At the r²SCAN level, the recoil ejection of F from the surface of Si(111) with one Si-H bond per outermost atom, of which 2.6 per nm² are converted to Si-F (1.15 nm² slab at 0 K, outermost F launched along the outward normal, 1 bond to substrate Si) (remark: on a coarse k-mesh that may miss the band edges) shows a calculated band gap Eg of the slab prior to recoil of 1.42 eV.